DFT (LDA) run on TaPtRhZn (I-4m2) finished: enthalpy of formation = -0.61 eV atom⁻¹
r2SCAN+SOC run on CdAu2Al (P4/mmm) finished: enthalpy of formation = -0.21 eV atom⁻¹
DFT-HSE06 run on NaLi2Fe3O6 (C2/m) finished: enthalpy of formation = -1.83 eV atom⁻¹
PET-MAD-S 1.6 (machine-learned potential) run on tetragonal Li-Zn-Ga-Al compound LiZn₂GaAl (I4̄m2) finished: enthalpy of formation = -0.10 eV atom⁻¹
PET-MAD-S 1.6 (machine-learned potential) run on tetragonal Sc-Mo compound ScMo₅ (P4/mmm) finished: enthalpy of formation = 0.04 eV atom⁻¹
PET-MAD-S 1.6 (machine-learned potential) run on monoclinic RbAgGaF₆ (rubidium silver gallium fluoride) (C2) finished: enthalpy of formation = -2.40 eV atom⁻¹
PET-OMAD-S (machine-learned potential) run on rhombohedral B₁₂AsP (R3m) finished: enthalpy of formation = -0.22 eV atom⁻¹
r2SCAN+SOC run on Zr2TeS (Pmc21) finished: enthalpy of formation = -1.28 eV atom⁻¹